Calculated properties

## Al3 Sc1 (Pm-3m), free-standing 1.88 nm thick (110) film, 13 atomic layers, both faces Al-terminated, 300 K, current along [001]
DFT (r2SCAN) results
remark: not checked against measurements
conductance per unit width in the ballistic limit (Fermi energy shifted by -0.2 eV): 13.0 G₀/nm
conductance per unit width in the ballistic limit (Fermi energy shifted by -0.1 eV): 13.6 G₀/nm
conductance per unit width in the ballistic limit (Fermi energy shifted by +0.1 eV): 11.1 G₀/nm
conductance per unit width in the ballistic limit (Fermi energy shifted by +0.2 eV): 10.9 G₀/nm

## Mo1 P1 (P-6m2), free-standing 1.75 nm thick (0001) film, 11 atomic layers, both faces Mo-terminated, with 5.5 H atoms/nm² adsorbed in an ordered layer on the top face, 300 K, current along [1-100]
DFT (r2SCAN) results
remark: not checked against measurements
ballistic conductance per unit width G/W: 12.7 G₀/nm
ballistic conductance normalised to cross-sectional area: 0.562 ×10¹⁵ S/m²
Sharvin conductance per unit area relative to the bulk value: 0.946
relative conductivity σ/σ_bulk (constant-τ approximation, same τ for both): 0.599
G_bal/G_bal,clean along the same crystal direction: 0.996

## Nb (Im-3m), free-standing 3.05 nm thick (110) film, 13 atomic layers, 300 K, current along [001]
PBEsol + non-self-consistent spin-orbit coupling on rescaled r2SCAN geometries results
remark: not checked against measurements
conductance per unit width in the ballistic limit (Fermi energy shifted by -0.2 eV): 74.8 G₀/nm
conductance per unit width in the ballistic limit (Fermi energy shifted by -0.1 eV): 73.6 G₀/nm
conductance per unit width in the ballistic limit (Fermi energy shifted by +0.1 eV): 64.2 G₀/nm
conductance per unit width in the ballistic limit (Fermi energy shifted by +0.2 eV): 58.5 G₀/nm

## NiSi (Pnma), free-standing 1.17 nm thick (010) film, 7 atomic layers, with 3.5 F atoms/nm² adsorbed in an ordered layer on the top face, 300 K, current along [100]
DFT (r2SCAN) results
remark: not checked against measurements
conductance per unit width in the ballistic limit (Fermi energy shifted by -0.2 eV): 7.07 G₀/nm
conductance per unit width in the ballistic limit (Fermi energy shifted by -0.1 eV): 7.69 G₀/nm
conductance per unit width in the ballistic limit (Fermi energy shifted by +0.1 eV): 8.90 G₀/nm
conductance per unit width in the ballistic limit (Fermi energy shifted by +0.2 eV): 8.52 G₀/nm